## a 5-layer stack of WSe2 in AbA BcB AbA BcB CaC stacking, sites lettered from the bottom, anions in capitals
rev-vdW-DF2 results
remark: not checked against measurements
lattice constant set equal to that of the freestanding monolayer: 3.299 Å
interlayer binding energy per van der Waals gap: 22.47 meV/Å²
potential step (top vacuum minus bottom vacuum): -106.5 mV
out-of-plane polarization P_2D (positive upward): -0.943 pC/m

## 4-layer WS2 slab with the stacking sequence AbA BcB CbC BcB, anion positions in capital letters, lowest atomic plane first
rev-vdW-DF2 results
remark: not checked against measurements
lattice constant set equal to that of the freestanding monolayer: 3.170 Å
interlayer binding energy per van der Waals gap: 22.73 meV/Å²
potential step (top vacuum minus bottom vacuum): -61.1 mV
out-of-plane polarization P_2D (positive upward): -0.541 pC/m

## bilayer BN (0° twist, sliding from Ab Bc to Ab Ca), under -1% biaxial strain, stacking listed bottom to top, anions in uppercase
r2SCAN+rVV10 results
remark: not checked against measurements
lattice constant (fixed at the monolayer value under this strain): 2.473 Å
Δ(V_vac,top − V_vac,bottom): -219.0 mV
switchable 2D sheet polarization (half the size of the change in dipole per area normal to the plane): 0.970 pC/m
energy per unit area required to separate the layers: 20.03 meV/Å²
energy barrier to lateral sliding of the layers: 4.33 meV per unit cell
barrier height per unit area along the sliding path: 0.817 meV/Å²

## a 5-layer stack of MoS2 in AbA CaC AbA BcB CaC stacking, sites lettered from the bottom, anions in capitals
optB86b-vdW results
remark: not checked against measurements
lattice constant set equal to that of the freestanding monolayer: 3.161 Å
interlayer binding energy per van der Waals gap: 25.23 meV/Å²
potential step (top vacuum minus bottom vacuum): -119.3 mV
out-of-plane polarization P_2D (positive upward): -1.056 pC/m

## 4-layer stack of InSe in AbbA BccB CaaC AccA stacking, anion positions in capital letters, lowest atomic plane first
rev-vdW-DF2 results
remark: not checked against measurements
lattice constant set equal to that of the freestanding monolayer: 4.035 Å
interlayer binding energy per van der Waals gap: 15.75 meV/Å²
potential step (top vacuum minus bottom vacuum): -14.5 mV
out-of-plane polarization P_2D (positive upward): -0.128 pC/m

## van der Waals stack of 3 MoSe2 monolayers in an AbA–CaC–AbA arrangement, anion positions in capital letters, lowest atomic plane first
LDA results
remark: not checked against measurements
lattice constant set equal to that of the freestanding monolayer: 3.244 Å
potential step (top vacuum minus bottom vacuum): 0.0 mV
out-of-plane polarization P_2D (positive upward): 0.000 pC/m

## monolayer α-In2Se3, relaxed from a polar start, fourfold metal below and sixfold above
GGA-PBEsol results
remark: not checked against measurements; another form is lower than the polar one
unit-cell parameter: 4.024 Å
thickness between the outermost atomic planes: 6.74 Å
height of the middle anion above the metals' mean: 0.429 Å
out-of-plane polarization P_2D (positive upward): -10.91 pC/m
electric potential of the vacuum above relative to the vacuum below: -1.232 V